Computed values

When the cubic ScS(100)/monoclinic Ni3Sn4(100) interface is calculated with r2SCAN+rVV10, the shortest distance across is 2.08 Å.

We ran r2SCAN+rVV10 with HSE06 band edges on a tetragonal Mo3B2(110)/tetragonal HfO2(100) stack, lattice match 2 (remark: this method failed a lab check: a barrier's change between two metals on one substrate) and found that its electron barrier is 2.22 eV and its hole barrier is 4.09 eV.

When the ε-GaSe(0001)/hexagonal Si3N4(0001) interface is calculated with r2SCAN+rVV10, the work of separation is 0.413 J/m², the shortest distance across is 2.73 Å and the interface dipole is -1.43 eV.

We ran r2SCAN+rVV10 on Nb(110) on Al-ended LiAlO2(101) (γ-LiAlO2 structure) and found that its spacing is 1.79 Å.

When SrNi4Sn2 [No. 140] is calculated with r²SCAN, the shear modulus is 39 GPa and the Young's modulus is 105 GPa.

We ran HSE06 with r2SCAN's spin-orbit shift on a bilayer with MgI2 on top of MoSSe and found that its calculated lower sheet's gap is 1.94 eV and its calculated upper sheet's gap is 4.25 eV.

When the 2H-AgAlO2(10-10)/tetragonal InGaSb2(112) [zincblende (110)] interface is calculated with r2SCAN+rVV10, the work of separation is 0.899 J/m², the shortest distance across is 1.87 Å and the interface dipole is -0.287 eV.

When rhombohedral NdAlO3(11-20) covered by monoclinic SrBi2O4(100) is calculated with r2SCAN+rVV10 with HSE06 band edges (remark: 4f levels left out), the valence offset (film less substrate) is 1.53 eV and the conduction offset (film less substrate) is -0.615 eV.